First-principles data

Va_{O}⁰ in monoclinic Y₅W₂O₁₂ in C2/m (O-rich) was studied in DFT (r2SCAN), where its defect formation energy equals 5.5 eV.
Ge_{Ga} in monoclinic Ga₃AlN₄ in Pm was studied in a hydrogen-like model (on r2SCAN's band mass) (remark: a hydrogen-like estimate), where its defect's donor level by HSE06, below the conduction-band bottom equals 0.04 eV and its defect's deepest level by HSE06, from the nearer band edge equals 0.04 eV.
monoclinic Cu₂CdGeTe₂Se₂ in C2 was studied in DFT (r2SCAN), where its shear modulus equals 24 GPa and its Young's modulus equals 62 GPa.
orthorhombic SrRhSb in Pnma was studied in r2SCAN+rVV10, where its bulk modulus equals 84 GPa.
hexagonal ZrMn₂ in P6₃/mmc was studied in DFT (r2SCAN), where its largest atomic moment equals 3.42 μB, its magnetisation equals 0.00 T, its size of the spin polarisation at Fermi level equals 0.00 % and its lead of parallel spins over the best other order equals -149 meV per magnetic atom.
Within DFT (r2SCAN), scheelite-type CaCrO₄(213) surface (no spin) is found to have an ionization potential of 7.8 eV.
HfMoSi in Pnma was studied in DFT (r2SCAN), where its shear modulus equals 113 GPa and its Young's modulus equals 285 GPa.
Within r2SCAN+rVV10, orthorhombic SrAu₂GeSe₄(001) surface in I222 is found to have a semilocal electron affinity of 4.73 eV and a semilocal ionisation energy of 5.44 eV.
monoclinic TiS₃ in P2₁/m was studied in optB86b-vdW, where its energy of formation equals -1.1 eV per atom.
orthorhombic K₃NbTe₄ in Pnma was studied in r2SCAN+rVV10, where its density equals 3.89 g/cm³, its energy above competing phases equals -22 meV/atom and its cohesive energy equals 3.40 eV/atom.
monoclinic CuHgInTe₃ in Cm was studied in HSE06 with spin-orbit coupling where it matters, averaged at 300 K, over all directions, where its mean hole mass in HSE06 equals 0.39 mₑ.
Within DFT (r2SCAN), orthorhombic TiMnSi₂ in Pbam is found to have a density of 5.01 g/cm³, an energy above competing phases of -16 meV/atom, a cohesive energy of 4.89 eV/atom and a states at Fermi level of 0.31 per eV per atom.
triclinic Zn₁₆RuSi₁₅O₄₈ in P1 was studied in DFT (r2SCAN), where its volume equals 11 Å³ per atom.
P on Sn's site in Ti3Sn2O10 in Cmm2 was studied in the study of a defect in HSE06 (with r2SCAN's lattice and size correction), where its defect's donor level by HSE06, below the conduction-band bottom equals 0.51 eV and its defect's deepest level by HSE06, from the nearer band edge equals 0.51 eV.
orthorhombic Y₂AlSe in Cmcm was studied in DFT (r2SCAN), where its net moment equals 0.0 μB per atom.
Within r2SCAN+U, tetragonal K₂MgNiF₆ in P4/mmm is found to have a shear modulus of 49 GPa and a Young's modulus of 122 GPa.